compound & space group & case & method & remark & result \\
\hline
trigonal CoSn8 intermetallic & P31m & neutral Sn self-interstitial, 27-atom cell & PBEsol & - & largest host-atom relaxation distance 1.115 Å \\
monoclinic cadmium mercury sulfide CdHg2S3 & Cc & Se-on-S substitution (site 3 of 3), 1 in 18 & r2SCAN & - & ΔE_sub 0.03 eV \\
monoclinic tantalum tin sulfide TaSn3S8 & C2/m & Cl-on-S substitution (site 3 of 4), 1 in 24 & r²SCAN+SOC & - & electronic DOS in a window of about ±0.4 eV centered on the Fermi energy 0.203 states/eV per atom \\
orthorhombic TiSn2 intermetallic & Fddd & - & LDA & - & electronic DOS in a window of about ±0.4 eV centered on the Fermi energy 0.753 states/eV per atom \\
monoclinic GaInAl2TeSe3 & Pm & - & rev-vdW-DF2 & - & mean separation ⟨d⟩ between indium and its 4 closest neighbors 2.751 Å; mean separation ⟨d⟩ between aluminum and its 4 closest neighbors 2.534 Å \\
RbFe2Te3 & C2221 & Rh substituting for Fe, 1 in 8 & PBEsol+DMFT & - & largest long-lived d-shell local moment in the paramagnetic state 2.592 Bohr magnetons; largest instantaneous d-shell magnetic moment 2.807 Bohr magnetons \\
tetragonal Pt4Ni3Pd3Cu2 intermetallic & I4/mmm & - & r2SCAN & doubtful & energy of mixing ΔE_mix (reference states: Pt2Pd3Cu and Pt2Ni3Cu, both in space group P4/mmm) 15.23 meV per atom \\
tetragonal hafnium zirconium titanium nitride Hf2ZrTiN4 & P4mm & C-on-N substitution (next to 1 Hf, 1 Ti and 4 Zr), 1 in 16 & PBEsol & - & ΔE_sub 1.83 eV \\
hexagonal ordered PdIn0.5Ga0.5 & P6_3/mmc & - & HSE06 & - & electronic DOS in a window of about ±0.4 eV centered on the Fermi energy 0.249 states/eV per atom \\
1T-niobium(IV) selenide & - & Pb-on-Nb substitution, 25% Pb & r²SCAN+rVV10 & - & unit-cell parameter a 3.750 Å; cell parameter along the c axis 6.036 Å; mean dopant–neighbour distance over the 6 closest atoms 2.828 Å; ΔV_atom/V_atom 10.89 % \\
V & - & (111) film, about 8 Å thick, with W for the outermost V & HSE06 & - & electronic DOS in a window of about ±0.2 eV centered on the Fermi energy 0.649 states/eV per atom \\
InGa3AsSb3 & Cm & (010) surface, 5.5 Å film & r2SCAN & - & surface energy 0.21 J m-2 \\
tetragonal YRhAu2 intermetallic & P4/mmm & Lu-on-Y substitution, 1 in 8 & r²SCAN+SOC & - & ΔE_sub -0.15 eV \\
GaAlAsSb & P3m1 & neutral Al-on-As antisite, 36-atom cell & r2SCAN & doubtful: the moment doesn't fit the electron count, so bands are partly filled on this k-mesh & calculated ε(lowest unoccupied) − ε(highest occupied) 0.000 eV \\
triclinic Ba3Sr3Ca8 intermetallic & P-1 & neutral Sr antisite on the Ca site (next to 4 Ba, 6 Ca and 2 Sr), 28-atom cell & HSE06 & - & electronic DOS in a window of about ±0.4 eV centered on the Fermi energy 1.032 states/eV per atom \\
rhombohedral SrMgNiGa intermetallic & R3m & - & PBEsol & - & E_form -0.23 eV/atom \\
rhombohedral gold antimonide Au3Sb2 & R-3m & As-on-Sb substitution, 1 in 14 & r²SCAN+SOC & - & electronic DOS in a window of about ±0.4 eV centered on the Fermi energy 0.431 states/eV per atom \\
tetragonal Zr8Au intermetallic & I4/mmm & (101) slab, 11.6 Å film & HISS & - & workfunction 3.50 eV \\
ZrHf4S8Te2 & - & P-on-S substitution (site 2 of 4) in a sheet, 1 in 24 & PET-MAD-S 1.6 (machine-learned potential) & - & ΔE_sub 2.26 eV \\
hexagonal palladium cobalt germanide PdCoGe & P-62m & Mn-on-Co substitution, 1 in 9 & SOGGA & not the ground state; doubtful: the cells may differ in a second way, such as a distortion that only some of them made, so their differences needn't come from the stated change & electronic DOS in a window of about ±0.4 eV centered on the Fermi energy 0.904 states/eV per atom; near-EF spin polarization -57.19 %; net spin magnetization integrated over the cell 11.71 Bohr magnetons \\
Ca3Pd2In3Ge & P-62m & (10-10) surface, 19.7 Å film & r²SCAN+D3(BJ)-ATM & - & electronic DOS in a window of about ±0.2 eV centered on the Fermi energy 0.327 states/eV per atom \\
In4Al2NP5 & Pm & Sn substituting for P (site 4 of 5), 1 in 10 & SCAN+rVV10 & doubtful: the moment doesn't fit the electron count, so bands are partly filled on this k-mesh & calculated ε(lowest unoccupied) − ε(highest occupied) 0.000 eV \\
monoclinic scandium indium aluminum nitride Sc3InAl4N8 & Pm & - & PBEsol & - & GH 65.27 GPa; isotropic Young's modulus in the Voigt–Reuss–Hill (VRH) scheme 173.3 GPa; Poisson's ratio (Hill) 0.327 \\
tetragonal CrMn2Al intermetallic & P4/mmm & neutral Mn antisite on the Cr site, 32-atom cell & PBEsol & doubtful & mean outward relaxation of the nearest neighbours around the defect 0.009 Å; largest host-atom relaxation distance 0.029 Å \\